Computed values

Formula & Space group & System & Method & Remark & Result \\
\hline
Ta$_{2}$CoPt$_{2}$CuAl$_{2}$ & #115 & - & r2SCAN & doubtful & unit-cell parameter c 6.036 Å \\
LiNbPt$_{2}$ & #123 & - & PBEsol & doubtful & unit-cell parameter c 6.934 Å \\
PtN$_{2}$O$_{2}$ & #166 & -2.4% uniaxial strain along [1-100] & r²SCAN+D3(BJ) & doubtful: two programs disagree under rev-vdW-DF2 & unit-cell parameter c 23.78 Å \\
Y$_{2}$CoNi$_{4}$Si$_{3}$ & #115 & +1% uniaxial strain along [100] & r2SCAN & - & unit-cell parameter c 9.444 Å; mass per unit volume 6.249 g/cm3; mean nearest-neighbour distance 2.449 Å; shortest Y nearest-neighbour distance 3.021 Å; distance from yttrium to the furthest atom in its first coordination sphere 3.100 Å; average strain perpendicular to the loading direction -0.267 % \\